Task: estimate the DFT-PBEsol result for C5Si4Sn in R3m, #160.
Answer: m_h* (harmonic average over directions) 0.607 m_e

Q: What does WC give for wurtzite AlP (-2.4% biaxial strain parallel to (11-20))?
A: The m_h* (harmonic average over directions) is 0.386 m_e, the E_strained − E_unstrained is 12.34 meV/atom and the ⟨σ_∥⟩ (tension positive) is -3.952 GPa.

Task: estimate the SCAN result for Al2LaO6Y in Pm, #6 (remark: doubtful).
Answer: m_h* (harmonic average over directions) 1.823 m_e

Q: What does DFT-r2SCAN give for O7Sc2Ti2 in C2/m, #12 ((010)-plane biaxial strain: +1.5%, cell clamped out of plane) (remark: doubtful)?
A: The m_h* (harmonic average over directions) is 1.620 m_e.